Q: What does MS2 give for monoclinic Ga5InP3SbAs2 (space group Pm) (remark: doubtful: it includes the strain energy of another functional's geometry)?
A: The excess enthalpy over a mechanical mixture of Pm InGa5P3As3 and Pm InGa5P3Sb3 is 7.297 meV/atom.